| compound | symmetry | system | functional | remark | result |
|---|---|---|---|---|---|
| W2Mo2SeTe7 | Pm, no. 6 | - | DFT-PBEsol | - | N(E) within ~0.4 eV of EF 0.305 states/eV per atom |
| NbW2ReS8 | Pmm2, no. 25 | -0.8% biaxial strain in the (010) plane | GFN1-xTB (tight binding) | doubtful: it relaxed to a cell whose proportions differ from the given one's by over 8% | N(E) within ~0.4 eV of EF 0.471 states/eV per atom; elastic strain energy 1.114 meV per atom; mean in-plane stress σ∥ (positive = tensile) -1.418 GPa |
| Al2InGa3N3As3 | P31m, no. 157 | on the lattice of Al2InGa3N3P3 | DFT-PBEsol | - | N(E) within ~0.4 eV of EF 0.173 states/eV per atom |
| Nb6AlSiC4 | P-6m2, no. 187 | - | DFT-r2SCAN | - | N(E) within ~0.4 eV of EF 0.363 states/eV per atom |